LuRh3 (space group Pm-3m); r2SCAN+rVV10; mean ε2 of the transitions between bands from 800 to 2500 nm 58.9; mean absorption of a small sphere in water from 700 to 1350 nm 1.9 μm² per μm³; mean absorption of a small sphere in water from 400 to 700 nm 19.2 μm² per μm³
CsNbO6W (space group Cc); r2SCAN; calculated least direct gap 3.64 eV
L12 AlZr3; r2SCAN; resistivity at 300 K of a square wire 8 nm wide in r2SCAN 54.6 μΩ cm
Cl2HgLi2S (space group Cmc21); r2SCAN+rVV10; density 3.91 g/cm³; energy above competing phases 67 meV/atom; cohesive energy 3.05 eV/atom
sodium hexafluoroscandate (Na3ScF6) (space group Fm-3m); r2SCAN+rVV10; net moment 0.0 μB per atom
As7Tc3 (space group Cmcm); r2SCAN; energy of formation 0.0 eV per atom
CaH2Pt (space group P4/mmm); r2SCAN; volume 12 Å³ per atom
ordered NaBeAs0.5P0.5 (space group Pmma); r2SCAN; net moment 0.0 μB per atom
PbFCl-type dysprosium oxychloride; r2SCAN+rVV10; energy of formation -3.6 eV per atom [experimental value: formation enthalpy -978 kJ/mol (298 K)]
PdGe (space group Pm-3m), wavelength: 800, thickness: 10; PBEsol, for the best-conducting or the mean polarisation; energy of the lowest plasmon for the best-conducting or the mean polarisation 11.52 eV
HLiPd2 (space group I4/mmm); r2SCAN; volume 11 Å³ per atom
Al3GaSc (space group Cmmm); r2SCAN; net moment 0.0 μB per atom
ordered Cs0.5Rb0.5CuO (space group Amm2); r2SCAN+rVV10; volume 24 Å³ per atom
AuCo2NaO4 (space group P-6m2); r2SCAN+U; energy of formation -1.2 eV per atom
CaPd2Si2 (space group I4/mmm); r2SCAN; contrast of the reflectance between polarisations at 633 nm 12 points; ratio of the second-greatest to the greatest of the three principal plasma energies 0.94
InPd3S2Tl (space group R-3m); r2SCAN; resistivity at 300 K 42 μΩ cm